Calculations on Mo on Al's site in Al8Mo3 (C2/m) (the 4i Al site whose nearest neighbor is Mo at 2.55 Å, cell with β = 101°) with RPBE + dilute-defect thermodynamics (remark: not checked against measurements) yield an effective energy of formation of the defect at low temperature, stoichiometric crystal of 1.92 eV. With harmonic transition-state theory on rev-vdW-DF2, we obtain for the surface reaction Ru(C₆H₆)(chd)(ads) → Ru(C₆H₆)(ads) + chd(ads) on Ru(101̄5) (chd: 1,3-cyclohexadiene) (remark: this method missed its lab check on barriers; the barrier may be too low, as DFT didn't follow the whole path; DFT didn't follow the whole path) a log10(kf/s⁻¹) at 200 °C of 9.8, a log10(kf/s⁻¹) at 300 °C of 10.3, a log10(kf/s⁻¹) at 400 °C of 10.7, a log10 of the reverse rate coefficient in s⁻¹ per surface site at 300 °C, for unit coverages of the reacting species of -8.2 and a log₁₀ of the surface reaction probability per collision from the gas phase at 300 °C of 0.0. Calculations on a Ga atom (bonded to 5 O; 3.92 Å from the defect) at an O vacancy (charge 0; the missing O was bonded to 3 In and 1 Ga; nearest metals In at 1.7 Å, Ga at 1.8 Å, In at 2.4 Å, In at 2.6 Å and Zn at 3.3 Å) in low-density non-crystalline InGaZnO₄ (mass density 5.53 g/cm³) with HSE06 on r²SCAN geometries (remark: such values missed their lab check; a learned potential made the glass) yield a C_Q (e²qQ/h) of ⁷¹Ga of 14.6 MHz. With r²SCAN+rVV10, we obtain for the etch step (*O)3SiF + HF(g) + iPrOH(g) → (*O)2SiF2 + *OH + CH3(CH(CH3)(OH))(g) (HF breaking the Si-O back bond, with iPrOH as the proton's relay) on SiO₂(101) surface in the α-cristobalite phase with a silanol number of 4.9 OH/nm² (single silanols) (periodic slab with a lateral area of 1.63 nm²) (remark: so low a frequency is only rough) a lower limit of the transition-state imaginary vibrational frequency of 83 1/cm. Calculations on the reaction O-H* + Ru(PhEt)(Et-chd) → O-Ru(Et-chd)(PhEt·H)* (Ru(PhEt)(Et-chd) = (1-ethyl-1,4-cyclohexadiene)(ethylbenzene)ruthenium) on a-TiO₂ with a surface OH coverage of 4.1 per nm² (lateral cell area: 1.46 nm²) with optB88-vdW//r²SCAN+rVV10 (remark: r2SCAN+rVV10 missed its lab check on barriers; a higher saddle may lie on the way; a lower path may exist; one patch of a glass that a learned potential made; the saddle covers only part of the step) yield a transition-state energy referenced to the reactants at infinite separation of -0.48 eV. With CCSD(T)//ωB97X-D3(BJ), we obtain for the gas-phase dissociation P2H4 → PH2PH + H (parent molecule: diphosphane) (remark: not checked against measurements) a 0 K bond dissociation energy of 3.32 eV. Calculations on atomic O adsorbed on bare Ti(0001) (coverage 0.84 per nm²) with rev-vdW-DF2 (remark: the same calculation in r2SCAN+rVV10 missed its lab check; the program warned about an electronic state) yield a ΔE_ads (negative means binding) of -9.14 eV and an adsorption energy referenced to half a gas-phase O₂ molecule of -6.05 eV. Calculations on gaseous AlMe(NMe2)2⁻ (doublet, anion of: bis(dimethylamido)(methyl)aluminium) with ωB97X-D3(BJ) (remark: the ion is at best metastable) yield a Hirshfeld charge q(Al) of 0.15 e, a q_Hirshfeld(CH₃) of -0.34 e, a Hirshfeld charge of the most electron-rich dimethylamido ligand of -0.42 e, a max. Hirshfeld charge per NMe₂ ligand of -0.39 e, a Hirshfeld Nα − Nβ for the Al atom of 0.70 and a sum of Hirshfeld atomic spin populations over the methyl ligand of 0.10. Calculations on a Pbcn Hf₀.₅Zr₀.₅O₂ (100) slab in vacuum (6 cation layers) (indices based on a 4.9 × 5.7 × 5.2 Å unit cell, layered Hf/Zr ordering, 1 adsorbed H₂O per face, 30 Å² surface cell) with r²SCAN+rVV10 (remark: not checked against measurements) yield an ECoN in cation layer 1 from the surface (mean of both sides) of 5.2, an ECoN in cation layer 2 from the surface (mean of both sides) of 5.8 and an ECoN in cation layer 3 from the surface (mean of both sides) of 5.8. Calculations on the gas-phase reaction B(iPr)Cl2 → BHCl2 + propene with transition-state theory on ωB97M-V//PBE0-D3(BJ) (remark: not checked against measurements) yield a log10 of the HPL rate constant k∞ in s⁻¹ at 200 °C of -6.5, a log10 of the HPL rate constant k∞ in s⁻¹ at 300 °C of -3.1 and a log10 of the HPL rate constant k∞ in s⁻¹ at 400 °C of -0.8. Calculations on the V(Ga)-V(N) complex in alpha-GaN (charge +1, spin 1/2, about C1 symmetry, nucleus: N with 3 Ga at 1.92 to 1.93 Å, with the most spin) with HSE yield a ¹⁴N principal hyperfine coupling constant (smallest in magnitude) of -0.75 MHz, a nitrogen-14 hyperfine interaction tensor eigenvalue with the middle absolute value of -0.80 MHz, a largest-magnitude principal component of the nitrogen-14 hyperfine interaction of 114 MHz and a core-polarization contribution to the ¹⁴N isotropic hyperfine coupling constant of -39.0 MHz. With r²SCAN, we obtain for Al_Zn + H near the interface of amorphous Al₂O₃ on amorphous InGaZn₄O₇ (0.1 Å from interface 1 on the amorphous InGaZn₄O₇ side) (remark: one site in one model; the passivant doesn't stay bonded at the defect; its depth differs with its charge; not checked against measurements) a reaction energy of passivation with H₂ as the atomic reservoir, EF at midgap of amorphous InGaZn₄O₇ (negative if exothermic) of -1.19 eV. With HSE06 on r²SCAN geometries, we obtain for an O atom (bonded to 1 In, 1 Ga and 2 Zn at 1.88 to 2.17 Å) in amorphous In-Ga-Zn oxide (In:Ga:Zn = 2:1:3) (defect-free, quenched sample 2) (remark: such values missed their lab check; a learned potential made the glass) a ¹⁷O quadrupole coupling C_Q (eQV_zz/h) of -4.36 MHz. With optB86b-vdW on r²SCAN geometries, we obtain for vacancy-mediated migration of Ni in cubic TaC (Fm3̄m) (Ta-site substitutional–vacancy pair, vacancy also on the Ta site) (remark: not checked against measurements; a lower path may be missing; activation energies built on it missed their lab check) a barrier to long-range 3D migration of 3.85 eV and a maximum saddle-point energy of the dopant-moving jumps, with the lowest dopant–vacancy pair as zero of 0.50 eV. With LAK on r²SCAN geometries, we obtain for an O atom (bonded to 2 Ga and 1 Zn at 1.84 to 1.90 Å) in amorphous Ga-Zn-O with Ga:Zn = 2:1 (defect-free, melt-quenched sample 2) (remark: such values missed their lab check; a learned potential made the glass) a ¹⁷O quadrupole coupling C_Q (eQV_zz/h) of 4.83 MHz. Calculations on the ligand transfer F* + SiCl4 → Cl* + SiFCl3, which hands Cl to a top In atom (originally bonded to 3 O and 3 F) on fluorinated (111) surface of cubic bixbyite In₂O₃, 3.4 F atoms/nm² (lateral cell area of 1.78 nm²) with RPBE//r²SCAN+rVV10 (remark: not checked against measurements) yield an E_ads before reaction (negative = bound) of 0.36 eV, an energy change of reaction, separated reactants to products after desorption of -0.64 eV, an energy change from the separated reactants to the products as adsorbed, desorption not included of -0.27 eV and a product desorption energy of -0.37 eV.